{"formula": "gaseous WOF", "case": "name: fluorooxotungsten", "xc": "binary-encounter-Bethe (BEB) theory on G0W0 levels//ωB97X-D3(BJ)", "remark": "not checked against measurements", "total electron-impact ionization cross section at 70 eV [Å²]": 7.74, "total electron-impact ionization cross section at 100 eV [Å²]": 7.80, "total electron-impact ionization cross section at 200 eV [Å²]": 6.61, "total electron-impact ionization cross section at 500 eV [Å²]": 4.11, "total electron-impact ionization cross section at 1000 eV [Å²]": 2.56}
{"formula": "tungstenite (S2W)", "sg": "P6_3/mmc", "case": "nitrogen atom occupying a sulfur lattice site neighboring a tungsten vacancy, 2H polytype, at the measured lattice, charge 0, Cs symmetry, atom: the defect's N, with 1 S and 2 W as neighbours", "xc": "r2SCAN", "largest wavenumber from the one-atom partial Hessian (rest of the lattice frozen) [cm^-1]": 621, "Einstein wavenumber along the intermediate principal axis (all other atoms fixed) [cm^-1]": 476, "Einstein-oscillator wavenumber ν̃_E for one atom vibrating along its axis of smallest force constant in an otherwise rigid lattice [cm^-1]": 311}
{"formula": "hydroxylated α-Al2O3(0001) surface with 15.3 bridging OH groups per nm²", "case": "Ga atom (bonded to 3 Br, and to O of the surface) of intact adsorbed GaBr3, 0.73 nm⁻² coverage", "xc": "HSE06 ΔSCF on r²SCAN+rVV10 geometries", "remark": "not checked against measurements", "EB(Ga 2p3/2) − EB(Ga 2p3/2 of Ga bonded to 3 Br in gas-phase GaBr3) [eV]": -2.69}
{"formula": "m-HfO2", "case": "tungsten atom occupying a hafnium lattice site neighboring an oxygen vacancy, charge -2, spin 1, on the O site with 3 Hf at a mean 2.08 Å, about C1 symmetry, nucleus: W with 4 O at 2.06 to 2.18 Å and 2 Hf at 2.75 to 2.77 Å, part of the defect and with the most spin", "xc": "HSE06", "remark": "transition-metal guests' couplings missed their lab check; the ground state is unsure; the orbital term is left out, and may be large; the isotropic part lacks core polarization; in a test radical the isotropic part was over 25% off the all-electron value", "¹⁸³W anisotropic HFCC (A∥ − A_iso)/2 [MHz]": 13.1}
{"formula": "SiH2I2 on the Co/Si-terminated (100) surface of CoSi at an initial CH2CHCH2 coverage of 3.4 nm⁻²", "case": "A = 1.17 nm²", "xc": "rev-vdW-DF2", "remark": "this method missed its lab check on clean surfaces; the layer rearranges into a higher form than its reference, and a lower one may exist; it may split as it lands; an adsorbate has partly split; an adsorbed state may be short-lived", "shift in adsorption energy vs. the clean surface (positive if weaker) [eV]": 1.00}
{"formula": "reaction Al(N(CH3)2)2* → Al(N(CH3)2)* + N(CH3)2* on Al/Rh-terminated RhAl(110) precovered with 11.9 Al per nm²", "case": "A = 1.01 nm²", "xc": "RPBE//rev-vdW-DF2", "remark": "this method puts whole depositions too far uphill", "reaction energy for separately adsorbed reactants and products [eV]": -0.11}
{"formula": "TiSi", "sg": "Pnma", "case": "Be migration by the interstitial mechanism, axes b < c < a", "xc": "r2SCAN", "remark": "not checked against measurements", "activation energy for migration in the [010] direction [eV]": 2.19, "migration barrier in all three dimensions [eV]": 2.60, "transition-state solution energy of Be, highest saddle, vs. elemental bulk Be [eV]": 4.23}
{"formula": "α-cristobalite SiO2(101) with a single-silanol density of 4.9 nm⁻²", "case": "reaction O-H* + ScCp3 → O-Sc(C5H5)2* + CpH (first ligand exchange), simulation cell of area 1.63 nm²", "xc": "HSE06-D3(BJ)//r²SCAN+rVV10", "remark": "not checked against measurements", "E_rxn (non-interacting reactants to non-interacting products) [eV]": -1.21, "reaction energy ΔE at the best site sampled, with reactants and products at infinite separation [eV]": -1.31, "energy of the adsorbed products relative to the separated reactants, prior to desorption [eV]": -1.76, "volatile by-product desorption energy [eV]": 0.54}